{"compound": "zincblende AlAs", "space_group": "F-43m", "system": "hydrogen in an interstitial position, defect charge of +1", "method": "HSE", "remark": "rough, as an atom is too loosely held to be harmonic", "H–As stretching force constant for the nearest As atom [eV/Å²]": 13.5, "H–Al stretching force constant for the nearest Al atom [eV/Å²]": 1.2, "k_stretch(H–Al) for the 2nd–3rd closest Al atoms to H [eV/Å²]": 0.1, "H–Al stretching force constant for the 4th nearest Al atom [eV/Å²]": 0.0, "H–As stretching force constant for the 2nd nearest As atom [eV/Å²]": 0.5, "H–As bond-stretching force constant k (3rd–4th closest As atoms) [eV/Å²]": 0.5}